gas-phase dissociation GeH2(OMe) → GeH2 + OCH3; r²SCAN-D4//ωB97X-D3(BJ) (remark: not checked against measurements); bond dissociation energy at 0 K: 2.67 eV
loss of NC4H8 from InCl2(NC4H8) to give InCl2 in the gas phase, ligand: pyrrolidino; r²SCAN-D4//ωB97X-D3(BJ) (remark: not checked against measurements); bond dissociation energy at 0 K: 2.02 eV
gas-phase dissociation SnMe2I2 → SnMe2I + I; PBE0-D3(BJ)//ωB97X-D3(BJ) (remark: not checked against measurements); bond dissociation energy at 0 K: 2.82 eV
the gas-phase dissociation IrO2I → IrO2 + I; PBE0-D3(BJ)//ωB97X-D3(BJ) (remark: not checked against measurements); bond dissociation energy at 0 K: 2.63 eV
gas-phase dissociation PCl2(OEt) → PCl(OEt) + Cl; PBE0-D3(BJ)//ωB97X-D3(BJ) (remark: not checked against measurements); bond dissociation energy at 0 K: 3.54 eV
loss of H2O from GaCl3(OH2) to give GaCl3 in the gas phase; B2GP-PLYP-D3(BJ)//ωB97X-D3(BJ) (remark: not checked against measurements); bond dissociation energy at 0 K: 0.80 eV
the gas-phase dissociation Ni(CO)3(thf) → Ni(CO)3 + THF, thf: tetrahydrofuran; PBE0-D3(BJ)//ωB97X-D3(BJ) (remark: not checked against measurements); bond dissociation energy at 0 K: 0.38 eV
the gas-phase dissociation CoHCl → CoH + Cl; CCSD(T)//ωB97X-D3(BJ) (remark: not checked against measurements; spin-contaminated); bond dissociation energy at 0 K: 4.10 eV